crystal, symmetry, functional, remark, result
GaTa2N, P63/mmc, r2SCAN, -, computed band gap in the presence of spin-orbit coupling 0.00 eV
TiYO3F, C2/m, r2SCAN, -, single-crystal elastic constant C46 -12.8 GPa
Zn2K4Rb2O5, C2/m, r2SCAN, -, formation energy -1.41 eV/atom
Zn2Li3, R-3m, r2SCAN, -, absorption cross section per unit volume of a small sphere in water from 400 to 700 nm 46 μm²/μm³; absorption cross section per unit volume of a small sphere in water from 700 to 1350 nm 3.2 μm²/μm³
Al2Ga2Sr, I4/mmm, r2SCAN, -, electric field gradient Vzz at Sr 1.36 ×10²¹ V/m²; Sr-site field-gradient asymmetry parameter 0.00; magnitude of the Sr quadrupole coupling constant 10.0 MHz; highest zero-field quadrupole resonance frequency of the Sr nuclei 1.67 MHz; electric field gradient Vzz at Ga -6.77 ×10²¹ V/m²; Ga-site field-gradient asymmetry parameter 0.00
Nb2P4O15, P-1, r2SCAN, -, computed bandgap energy 4.07 eV
Ti3CrLa3O12, P1, r2SCAN+U, -, conduction-band effective mass 1.20 m0
Al3Ru4Zr, P4/mmm, r2SCAN, "metallic, and in good metals electrons carry most of the heat", electronic contribution to the thermal conductivity at 300 K (Wiedemann–Franz law) 49 W/m-K; K/μ 2.04; vl 6.44 km/s; transverse wave speed cT 3.51 km/s; mean sound velocity vm 3.91 km/s; Debye temp. 480 K; theoretical minimum κL 1.3 W/m-K
NpBaTlS4, I4mm, r2SCAN+rVV10, -, Np spin moment magnitude (with SOC) 2.09 μ_B
UEu2SrO6, P21/c, r2SCAN, -, europium 5d occupation number per atom 1.0; normalized first moment of the occupied Eu 5d projected density of states about EF -4.09 eV; europium 4f occupation number per atom 6.6; normalized first moment of the occupied Eu 4f projected density of states about EF -0.65 eV; uranium 6d occupation number per atom 1.6; normalized first moment of the occupied U 6d projected density of states about EF -4.85 eV
Sn4InPd3Sr2, P-4m2, r2SCAN, -, absorption cross section per unit volume of a small sphere in water from 400 to 700 nm 24 μm²/μm³; absorption cross section per unit volume of a small sphere in water from 700 to 1350 nm 7.4 μm²/μm³
CuMnTe3, P-1, r2SCAN+rVV10, -, net spin moment μS from a spin-orbit calculation 3.54 μB per formula unit
CrAg2F5, Immm, HSE06, -, computed minimum direct band gap 3.42 eV
ZnAgMg, Immm, r2SCAN, -, free-carrier plasma energy without interband screening 7.50 eV; lowest principal unscreened plasma frequency 7.23 eV; energy of the lowest-lying plasmon 9.30 eV; plasmonic quality factor −ε1/ε2 at 633 nm 1.1; fraction of incident sunlight absorbed by an opaque specimen 20 %; daylight transmittance of a 10 nm film 23 %
Cu2AgCsCl4, I222, r2SCAN+rVV10, -, effective electron mass in the a direction 0.48 m0; b-axis electron effective mass 0.66 m0; effective mass of electrons along the crystallographic c axis 0.71 m0
Pb5Ga3F19, I4cm, r2SCAN, -, mh* (∥ c) 2.9 m0
Zn3Ni4Ti, Pmma, r2SCAN, -, free-carrier plasma energy without interband screening 3.51 eV; lowest principal unscreened plasma frequency 2.45 eV; energy of the lowest-lying plasmon 13.96 eV; fraction of incident sunlight absorbed by an opaque specimen 40 %; daylight transmittance of a 10 nm film 18 %; spectral width of the hyperbolic regime 0.00 eV
Al2Ga5Mg2, P-1, r2SCAN, -, imaginary part of the interband dielectric function at 3 eV 13; imaginary part of the interband dielectric function at 5 eV 2.2
Cu7Cd4As, Pnnm, r2SCAN, -, absorption cross section per unit volume of a small sphere in water from 400 to 700 nm 15 μm²/μm³; absorption cross section per unit volume of a small sphere in water from 700 to 1350 nm 3.5 μm²/μm³
Ru2LaSi2, I4/mmm, r2SCAN, -, ε′(633 nm) 7.4; imaginary part of the dielectric function at 633 nm 17
BaSrNi4V4O16, I-4c2, r2SCAN+U, -, "n-type DOS effective mass 10 m0; electron effective density of states (Nc) at 300 K 7.9e+20 per cm³; ΔE to next CB (same spin) 0.00 eV; hole effective mass mh* 15 m0; m*_DOS,h 11 m0; effective density of states at the valence band edge at 300 K 9.7e+20 per cm³"
Sr2Ir2GaSn3, Cm, r2SCAN, -, electric field gradient Vzz at Ga 10.8 ×10²¹ V/m²; Ga-site field-gradient asymmetry parameter 0.04; magnitude of the Ga quadrupole coupling constant 44.6 MHz; highest zero-field quadrupole resonance frequency of the Ga nuclei 22.3 MHz
Li6SeBr2Cl2, C2/m, r2SCAN, -, "n-type DOS effective mass 0.47 m0; electron effective density of states (Nc) at 300 K 8.1e+18 per cm³; ΔE to next CB 1.66 eV; hole effective mass mh* 4.7 m0; m*_DOS,h 6.8 m0; effective density of states at the valence band edge at 300 K 4.5e+20 per cm³"
Ga2Ir4NiFe, P4/mmm, r2SCAN, -, iron 3d occupation number per atom 6.4; normalized first moment of the occupied Fe 3d projected density of states about EF -4.30 eV; nickel 3d occupation number per atom 8.6; normalized first moment of the occupied Ni 3d projected density of states about EF -2.57 eV; iridium 5d occupation number per atom 8.1; normalized first moment of the occupied Ir 5d projected density of states about EF -3.43 eV